Computed values

| Compound | Symmetry | Method | Remark | DFT-RPBE O2 dissociation barrier relative to the adsorbed molecule [eV] | RPBE activation energy for O2 dissociation from the gas phase [eV] | O2 dissociation TS energy (RPBE) [eV] |
|---|---|---|---|---|---|---|
| Ag3Pd6Ge(31-1) slab | P21/m | RPBE | on (31−1), next to Pd | 0.70 | 0.34 | 0.338 |